DFT results

When the formation of adsorbed 1,5-cyclooctadiene and H* from cyclo[CH$_2$CH$_2$CH$_2$CHCH$_2$CH$_2$CHCH]* on Cu(111) (cod: 1,5-cyclooctadiene) is calculated with harmonic transition-state theory on RPBE//rev-vdW-DF2, the 200 °C forward rate constant, log10(k/s⁻¹) is 10.1, the 300 °C forward rate constant, log10(k/s⁻¹) is 10.7, the 400 °C forward rate constant, log10(k/s⁻¹) is 11.1 and the base-10 logarithm of the per-site reverse rate constant in s⁻¹ at 300 °C and unit coverages is 5.6.
When the reaction PhPO3H2 → C6H6O3P* + H* (by O-H scission, opening one of the surface's Si-O bonds; PhPO3H2 = phenylphosphonic acid) on amorphous SiO$_2$ with 4.1 OH per 100 Å² of surface (1.45 nm² supercell) is calculated with ωB97M-V//r2SCAN+rVV10 (remark: not checked against measurements; one patch of a glass that a learned potential made; the slab has a lower form), the energy of the adsorbed products relative to the separated reactants, with surface annealing is -1.31 eV.